First-principles data

## amorphous InGaZnO$_4$ generated with a cooling rate of 3 K/ps, O atom (bonded to 2 In and 1 Ga; 3.39 Å from the defect) at an O vacancy (charge +2; the missing O was bonded to 2 In and 1 Zn; nearest metals In at 2.2 Å, Zn at 2.5 Å, Ga at 2.9 Å, In at 3.4 Å and Zn at 3.5 Å)
HSE06 on r2SCAN geometries results
remark: such values missed their lab check; a learned potential made the glass; the sign means little, as η is near 1
nuclear quadrupole coupling constant C_Q of ¹⁷O: -4.26 MHz